First-principles data

We ran r²SCAN+D3(BJ) on hexagonal Ga2AlN3 [#186] (remark: doubtful: it includes the strain energy of another functional's geometry) and found that its energy difference ΔE with respect to the P3m1 arrangement having 17% dissimilar-atom pairs is 0.579 meV atom⁻¹. When trigonal Ga2AlAs3 [#156] (P3m1 order with 33% unlike pairs) is calculated with RPBE (remark: doubtful: it includes the strain energy of another functional's geometry), the energy difference ΔE with respect to the P3m1 arrangement having 17% dissimilar-atom pairs is 0.526 meV atom⁻¹.